DFT results

| Compound | Space group | System | Functional | Remark | Result |
|---|---|---|---|---|---|
| 4H-SiC | P6_3mc | pair made of a substitutional O impurity at the C site and interstitial H (O_C–H_i), 4H polytype, charge -1, C1 symmetry, local vibrational mode: the 4th highest of 4, an asymmetric Si-O-Si stretch | r²SCAN | may lie within the host's longitudinal optical band | harmonic wavenumber 990 cm-1; harmonic wavenumber (³⁰Si in place of ²⁸Si at a Si 1.62 Å from the defect's O) 986 cm-1 |
| monoclinic HfO2 | P2_1/c | substitutional Hg impurity at the Hf site (Hg_Hf), spin state with total moment 0 μB for defect charge +2 and 1 μB for defect charge +1 | DD-r2SCAN | such values missed their lab check | vertical emission energy if radiative (electron capture at charge +2) 4.09 eV; vertical photoionization energy (electron release from charge +1) 6.43 eV |
| baddeleyite (ZrO2) | - | Zr vacancy defect (Vac_Zr), charge -3, spin 1/2, about C1 symmetry, nucleus: Zr with 7 O at 1.92 to 2.32 Å, 2.12 Å from the atom with the most spin | PBEsol on HSE06 geometries | this charge is never the stable one; the isotropic part is numerically unsure by about 3 MHz; the isotropic part lacks core polarization | isotropic ⁹¹Zr hyperfine coupling a 8.97 MHz |
| reaction SiI3CH3* → CH3* + SiI3* on Si-terminated PtSi(011) (axes b < a < c) | - | - | r2SCAN+rVV10//rev-vdW-DF2 | not checked against measurements; a pose with a barely broken bond is lower | reaction energy (each species adsorbed separately) -1.67 eV |
| low-density a-InGaZnO4 model with ρ = 5.24 g·cm⁻³ | - | Ga atom (bonded to 4 O; 3.80 Å from the defect) at an O vacancy holding one H (charge -1; as H on metal; the missing O was bonded to 1 Ga and 2 Zn; nearest metals Zn at 1.3 Å, Zn at 1.6 Å, Ga at 1.7 Å, In at 3.1 Å and Zn at 3.5 Å) | r²SCAN | such values missed their lab check; a learned potential made the glass; metals trap two of the electrons, and in HSE06 such forms are almost never as stable as charge +1 | quadrupole coupling C_Q of ⁷¹Ga -19.7 MHz; field-gradient asymmetry η 0.76 |
| Mo(110) (clean surface) | - | reaction AlEt3 → C6H14Al* + H* (by C-H scission; AlEt3 = triethylaluminium) at a full inhibitor layer of aniline (bound by aniline → C6H6N* + ½ H2; 2.6 per nm²), 1.54 nm² supercell | r2SCAN+rVV10 | not checked against measurements | transition-state energy (relative to the separated reactants) 1.08 eV; activation barrier (from the adsorbed state) 2.21 eV; shift of the transition-state energy by the inhibitor (inhibited less uninhibited surface, each at its best site) 3.26 eV |
| CH3CH* + O* → CH2CH* + OH* on Rh(211) | - | - | harmonic transition-state theory on RPBE//rev-vdW-DF2 | - | log10 of the forward rate constant in s⁻¹ (200 °C, per site at unit coverages) -1.9; log10 of the forward rate constant in s⁻¹ (300 °C, per site at unit coverages) 0.5; log10 of the forward rate constant in s⁻¹ (400 °C, per site at unit coverages) 2.2; log10 of the backward rate constant in s⁻¹ (300 °C, per site at unit coverages) -1.0 |
| a 5-layer stack of WSe2 in AbA BcB AbA CaC AbA stacking | - | sites lettered from the bottom, anions in capitals | rev-vdW-DF2 with spin-orbit coupling | not checked against measurements | conduction band minimum relative to the vacuum above (at 0.56 of the way from Γ to K) -4.130 eV; share of the conduction band minimum on layer 1 from the bottom 4 %; share of the conduction band minimum on layer 2 from the bottom 12 %; share of the conduction band minimum on layer 3 from the bottom 29 %; share of the conduction band minimum on layer 4 from the bottom 41 %; share of the conduction band minimum on layer 5 from the bottom 14 % |
| gaseous AlF3(NHMe2) | - | name: (dimethylamine)trifluoroaluminium | PBE0-D3(BJ)//ωB97X-D3(BJ) | not checked against measurements; the ion is at best metastable | anion vertical detachment energy (the anion is in loosely held pieces) 2.60 eV |
| NH2/NH-terminated amorphous Si3N4 (4.3 NH2/nm², 4.3 NH/nm²) | - | reaction N-H* + SiMe3(NEt2) → N-SiMe3* + HNEt2 (SiMe3(NEt2) = (diethylamino)trimethylsilane), supercell area 1.16 nm², p_gas = 10 Pa | transition-state theory on rev-vdW-DF2//r2SCAN+rVV10 | this method missed its lab check on sticking probabilities; its edge-sharing tetrahedra may be unusually reactive; one patch of a glass that a learned potential made; the slab has a lower form | Arrhenius activation energy of the reaction from the adsorbed state (250 °C) 1.44 eV; log10 of the rate constant of the reaction from the adsorbed state in s⁻¹ (250 °C) -3.2; log10 of the reverse rate constant in s⁻¹ (250 °C) -4.4; log10 of the reaction probability per collision (250 °C) -15.5 |
| adsorbate-free W(100) | - | one impact of a neutral 15 eV He atom, incident along the normal, on a line that passes 0.55 Å from W at the top and 1.49 Å from W 1.5 Å below the top, slab at 0 K, at the moment of the greatest force on the projectile | r2SCAN molecular dynamics | one trajectory, not a mean | force on the projectile 54.3 eV/Å; distance from the projectile to the nearest W atom 1.14 Å; depth of the projectile (below the host's highest atom, negative above it) -0.92 Å; kinetic energy of the projectile 2.98 eV |
| the gas-phase dissociative ionization e⁻ + CF3CF=CH2 → CH2CFCF2 + F⁺ + 2 e⁻ | - | parent molecule: 2,3,3,3-tetrafluoropropene | ωB97M-V//ωB97X-D3(BJ) | - | thermochemical threshold energy at 0 K 22.43 eV |
| hexagonal Ru | P6_3/mmc | (0001) cleavage through a layer of substitutional Si on Ru sites, silicon sheet concentration 3.95/nm², equivalent to 1 in every 4 primitive planar cells, neutral supercell, split at an interlayer distance of 2.13 Å | r²SCAN | - | traction (at a rigid opening of 0.25 Å) 30.9 GPa; traction (at a rigid opening of 0.45 Å) 36.5 GPa; traction (at a rigid opening of 0.65 Å) 34.9 GPa; traction (at a rigid opening of 0.9 Å) 29.9 GPa; traction (at a rigid opening of 1.4 Å) 18.1 GPa; traction (at a rigid opening of 2.2 Å) 6.40 GPa |
| gaseous GaCl2(dmae) | - | name: dichloro(2-dimethylaminoethoxo)gallium | B2GP-PLYP-D3(BJ)//ωB97X-D3(BJ) | not checked against measurements | vertical ionization energy 9.82 eV; adiabatic ionization energy 9.14 eV; adiabatic electron affinity (the anion is rearranged) 0.28 eV; anion vertical detachment energy (the anion is rearranged) 3.01 eV |
| reaction Al(dmap)I* → AlI* + dmap* on Al/Ni-terminated NiAl(110) | - | dmap: 1-dimethylamino-2-propoxide | optB88-vdW//rev-vdW-DF2 | the same calculation in rev-vdW-DF2 missed its lab check | activation barrier from the adsorbed reactant 1.67 eV |
| amorphous HfF4 model | - | top Hf atom (originally bonded to 6 F) carrying 2 CH3 (the surface has 2 F fewer), 1.39 nm² surface cell | r2SCAN+rVV10 | one site of one small amorphous model | Bader charge of the Hf atom 2.61 e; total Bader charge of the ligands -1.00 e; outward displacement of the Hf atom 0.09 Å; length of the Hf atom's shortest bond to the surface 2.06 Å; number of the Hf atom's remaining bonds to the surface 4 |